| formula | system | theory | remark | kinetic energy of the slab (at 518.5 fs) [eV] |
|---|---|---|---|---|
| Si(100)-(2×1), with one H on each dimer atom | one impact of a neutral 25 eV Ar atom, incident along the normal, on a line that passes 0.35 Å from H 1.4 Å above the top and 0.28 Å from Si at the top, slab at 0 K, depths below the host's highest atom, negative above it | r2SCAN molecular dynamics | one trajectory, not a mean | 3.87 |